DFT results

1. a-InGaZnO4 at a low density of 5.53 g/cm³, O atom (bonded to 2 In and 2 Zn; 2.95 Å from the defect) at interstitial H (charge -1; as H on metal; nearest metals In at 1.9 Å, In at 2.0 Å, In at 3.6 Å, In at 3.7 Å and In at 3.7 Å): r2SCAN (remark: not checked against measurements; a learned potential made the glass; usually not the lowest form at this charge; without the cell's charged background, about 0.2 eV higher per unit of positive charge; with the core hole its sign may differ) initial-state O 1s binding-energy shift (relative to its element's mean in the defect-free film) -0.32 eV, initial-state O 1s binding-energy shift (relative to the same atom without the defect) -0.14 eV